DFT results

Formula  Case  Theory  Remark  Result
hydroxylated (1̄11) face of monoclinic-phase HfO₂ bearing 2.3 terminal and 2.3 bridging OH groups per square nanometer  surface Hf atom (bonded to 6 O, and to N of the adsorbate; 1.8 Å below the adsorbate-free surface's top heavy atom; one of 2 alike) beside the adsorbed product of the step O-H* + Mo(NtBu)2(NMe2)2 → O-Mo(NtBu)2(NMe2)* + HNMe2, θ = 0.76 nm⁻²  r2SCAN+rVV10  the product may have lower forms  minimum Hf–O bond length 2.06 Å; Hf-O bond length (max) 2.29 Å; interatomic distance of the Hf-N bond (substrate to adsorbate) 2.48 Å
CHCHCHCHC(CH)O adsorbed on Ir(211)  -  rev-vdW-DF2  -  adsorbate net charge from Bader charge analysis -0.72 e; adsorbate-induced work function change, one adsorbate per 1.09 nm² -0.70 eV; highest-frequency harmonic mode of the adsorbate 3059 cm^-1
bond scission of adsorbed SiF₂ that gives SiF* and F* on tungsten (110)  -  rev-vdW-DF2  -  silicon-fluorine distance in the activated complex (bond being broken) 2.18 Å; rigid-slab imaginary frequency at the first-order saddle point, given as a positive number 196 cm^-1; net QTAIM charge on the adsorbate in the transition state -0.69 e; ZPE correction to E_a,fwd -0.02 eV
gas-phase dissociative electron attachment e⁻ + GaH2(OtBu) → GaH2⁻ + OtBu  -  B2GP-PLYP-D3(BJ)//ωB97X-D3(BJ)  not checked against measurements  0 K thermochemical limit for the reaction 3.12 eV
Ti at the coincidence interface of Ru(0001) with β-Si3N4(0001)  most stable site, one solute atom per 1.58 nm², matched at 25:3 surface cells, rotated by 30°, Si3N4 strained by 2.6% and 2.6%  r2SCAN  an idealized interface, with no sites tried inside the Si3N4  solute-to-nearest-N distance for the Ti solute 2.00 Å; solute-to-nearest-Ru distance for the Ti solute 2.62 Å; QTAIM charge of the Ti solute 1.57 e; Voronoi cell volume of the Ti solute 15.0 Å^3
Si-Si scission by F⁻(aq) (Si model cluster: Si(OH)₃-SiH₃)  2 added explicit waters, c(etchant) = 1 mol/L, along the associative path  LC-ωPBE-D3(BJ)/SMD//B3LYP-D4  this method missed its lab check; B3LYP-D4 and ωB97M-V disagree, so the saddle may be misplaced  effective activation Gibbs energy at 25 °C (maximum rise above the lowest preceding minimum, reactants included) 59.2 kJ/mol; per-bond log10 TST rate (rate in s⁻¹) for 1 M etchant at T = 25 °C 2.4
polar orthorhombic (Pca21) HfO2 with Be on 9.38% of the cation sites and compensating vacancies on 4.69% of the O sites  stress-free, one quasi-random Hf29Be3O61 cell, lowest unconstrained path found for polarization reversal in 32 formula units  r2SCAN+rVV10  the polar phase is strongly distorted; a more distorted form of the stress-free polar phase is lower  volume per cation site (TS) 32.95 Å^3; theoretical VBM–CBM gap (at the transition state) 4.06 eV
CH₂CHCH₂* + O* → CH₂CCH₂* + OH* step on the (111) surface of Cu  -  harmonic transition-state theory on rev-vdW-DF2  this method missed its lab check on barriers  log10 of the forward reaction rate per site in s⁻¹ at unit coverages and 200 °C 2.5; log10 of the forward reaction rate per site in s⁻¹ at unit coverages and 300 °C 4.3; log10 of the forward reaction rate per site in s⁻¹ at unit coverages and 400 °C 5.6; log10 of the reverse rate constant in s⁻¹ at 300 °C, per site at unit coverages 7.1